* CoCu (P-6m2, No. 187), (11-20) facet, 4.9 Å film: WC density of states N(E) averaged over approximately EF ± 0.2 eV 1.073 states/eV per atom, spin polarization P close to the Fermi level -68.68 %, max. atomic spin moment ms 1.817 Bohr magnetons
* FeSi-type PtGa: DFT (r2SCAN) density of states N(E) averaged over approximately EF ± 0.2 eV 0.201 states/eV per atom
* α-tin (Fd-3m, No. 227), (001) facet, 19.9 Å film, hydrogen-capped: DFT (PBE) (remark: doubtful) density of states N(E) averaged over approximately EF ± 0.2 eV 0.023 states/eV per atom
* orthorhombic platinum silicide (Pnma, No. 62): DFT (LDA) density of states N(E) averaged over approximately EF ± 0.2 eV 0.234 states/eV per atom
* tetragonal Ba-122 (I4/mmm, No. 139): DFT (PBE) (remark: doubtful) density of states N(E) averaged over approximately EF ± 0.2 eV 0.681 states/eV per atom
* Hf3S5Te (Cm, No. 8), freestanding sheet, 2 layers: DFT (LDA) (remark: doubtful) density of states N(E) averaged over approximately EF ± 0.2 eV 0.122 states/eV per atom
* titanium mononitride (TiN), (001) facet, 4.3 Å film: DFT (PBE) density of states N(E) averaged over approximately EF ± 0.2 eV 0.578 states/eV per atom
* rock salt indium(III) nitride, (110) facet, 6.6 Å film: DFT (PBE) density of states N(E) averaged over approximately EF ± 0.2 eV 0.192 states/eV per atom